Computed values

Calculations on Ti3Cr2PdGe3 (space group Amm2, no. 38) with r²SCAN yield a density of 6.92 g/cm³, an energy above competing phases of 46 meV/atom, a cohesive energy of 4.58 eV/atom and a states at Fermi level of 0.69 per eV per atom.
With r²SCAN, we obtain for CsMn2SbBr2 (space group Cmcm, no. 63) a density of 4.16 g/cm³ and a cohesive energy of 3.06 eV/atom.
Calculations on MgNb2N4 (space group Cm) with r²SCAN yield a density of 5.10 g/cm³, an energy above competing phases of 61 meV/atom and a cohesive energy of 5.94 eV/atom.
Calculations on Lu2Ta5V3Fe20 (space group I-4m2, no. 119) with PBEsol yield a density of 11.11 g/cm³, an energy above competing phases of 56 meV/atom and a states at Fermi level of 1.46 per eV per atom.
Calculations on MnFeIn2O6 (space group Ibca) with r2SCAN+U yield a density of 6.10 g/cm³ and an energy above competing phases of 52 meV/atom.
Calculations on ZnGa2SiO6 (space group Imma, no. 74) with r²SCAN yield a density of 5.45 g/cm³, an energy above competing phases of 53 meV/atom and a cohesive energy of 5.15 eV/atom.
With r²SCAN, we obtain for La2MgAl (space group Fm-3m) a density of 4.67 g/cm³, an energy above competing phases of 24 meV/atom, a cohesive energy of 3.56 eV/atom and a states at Fermi level of 0.74 per eV per atom.
With r²SCAN, we obtain for Rh2PdSi3 (space group Pnma) a density of 7.79 g/cm³ and a states at Fermi level of 0.22 per eV per atom.
Calculations on Al2MoO6 (space group P-31m, no. 162) (spin-unpolarized) with r²SCAN yield a density of 4.89 g/cm³ and a cohesive energy of 6.01 eV/atom.
Calculations on GeSeS3 (space group I-42m, no. 121) with r2SCAN+rVV10 yield a density of 3.03 g/cm³, an energy above competing phases of 68 meV/atom and a cohesive energy of 3.37 eV/atom.
With r²SCAN, we obtain for Ti2CrSn4 (space group P-1, no. 2) a density of 6.89 g/cm³, an energy above competing phases of 62 meV/atom, a cohesive energy of 3.85 eV/atom and a states at Fermi level of 0.53 per eV per atom.
Calculations on BaTiP2 (space group P-3m1) with r²SCAN yield a density of 4.41 g/cm³, an energy above competing phases of 306 meV/atom, a cohesive energy of 4.35 eV/atom and a states at Fermi level of 0.21 per eV per atom.
Calculations on NiZrF7 (space group P21/c, no. 14) with r2SCAN+U+rVV10 yield a density of 4.39 g/cm³ and an energy above competing phases of 39 meV/atom.
Calculations on V3O5F (space group Pmn21) with r2SCAN+U yield a density of 4.53 g/cm³ and an energy above competing phases of -6 meV/atom.
With optB86b-vdW, we obtain for TiTl2 (space group C2/m, no. 12) (spin-unpolarized) a density of 11.10 g/cm³ and a states at Fermi level of 0.579 per eV per atom.
Calculations on ordered Ga0.2Al0.8N (space group P3m1, no. 156) with r²SCAN yield a density of 3.88 g/cm³, an energy above competing phases of 4 meV/atom and a cohesive energy of 5.55 eV/atom.